* the reaction NH3* → NH2* + H* on Rh(111) precovered with 1.9 (Cp) per nm², 1.57 nm² cell: rev-vdW-DF2 (remark: this method missed its lab check on clean surfaces' barriers) transition-state energy relative to the adsorbed reactant 1.27 eV, reverse barrier referenced to the products adsorbed separately 1.19 eV, Ea,app (from the gas-phase reactant) 0.38 eV
* bond scission of adsorbed CH3N(CH)CH2 that gives CH3N(C)CH2* and H* on molybdenum (110): optB88-vdW//rev-vdW-DF2 (remark: the same calculation in rev-vdW-DF2 missed its lab check) transition-state energy relative to the adsorbed reactant 0.56 eV
* dissociation step CH2CC(ad) → CH2C(ad) + C(ad) on β-Mo2N(001) with mixed Mo/N termination: RPBE//rev-vdW-DF2 (remark: the program warned about an electronic state) transition-state energy relative to the adsorbed reactant 1.57 eV
* the reaction W(CH3)Cl4* → WCl4* + CH3* on W(110): RPBE//rev-vdW-DF2 transition-state energy relative to the adsorbed reactant 0.53 eV
* the reaction CCCHO* → CHCC* + O* on Cu(111): r²SCAN+rVV10//rev-vdW-DF2 (remark: the same calculation in rev-vdW-DF2 missed its lab check) transition-state energy relative to the adsorbed reactant 1.43 eV
* bond scission of adsorbed CH3C(CH)CH3 that gives CH3C(C)CH3* and H* on ruthenium (10-11): RPBE//rev-vdW-DF2 transition-state energy relative to the adsorbed reactant 0.09 eV
* breakdown of CH3NC(CH3)(O)NCH3 already adsorbed on iridium (111) into CH3NC(CH3)O* and CH3N*: RPBE//rev-vdW-DF2 transition-state energy relative to the adsorbed reactant 0.29 eV
* reaction Ti(N(CH3)2)4* → Ti(N(CH3)2)3* + N(CH3)2* on Si-terminated C54-TiSi2(111) precovered with 8.8 Si per nm², 1.82 nm² cell: r²SCAN+rVV10//rev-vdW-DF2 (remark: the same calculation in rev-vdW-DF2 missed its lab check on clean surfaces' barriers; the barrier may be far too high, as the path may not begin at the reactant's lowest pose; the search may have missed a lower arrangement of the layer; DFT didn't follow the whole path) transition-state energy relative to the adsorbed reactant 1.04 eV, Ea,app (from the gas-phase reactant) -0.84 eV
* SiCl2F2* dissociation to SiCl2F* + F* on the NiSi(111) surface exposing both Ni and Si: RPBE//rev-vdW-DF2 (remark: the saddle is mainly another motion than the bond's breaking; the reactant is unbound in this method, so this means little) transition-state energy relative to the adsorbed reactant 0.89 eV
* reaction Ru(acac)2* → Ru(CH3C(O)CC(CH3)O)(acac)* + H* on Ru/Si-terminated CsCl-type RuSi(110), acac: acetylacetonate: rev-vdW-DF2 (remark: this method missed its lab check) transition-state energy relative to the adsorbed reactant 2.02 eV
* the reaction SiBr3Cl* → SiBr3* + Cl* on Si-terminated Mo3Si(110): r²SCAN+rVV10//rev-vdW-DF2 (remark: the same calculation in rev-vdW-DF2 missed its lab check; DFT didn't follow the whole path) transition-state energy relative to the adsorbed reactant 0.29 eV, Ea,app (from the gas-phase reactant) -0.37 eV
* decomposition CH2CHCH2* → CH2CCH2* + H* over MnP-structured RhSi (011), Si termination, axes b < a < c: RPBE//rev-vdW-DF2 transition-state energy relative to the adsorbed reactant 1.48 eV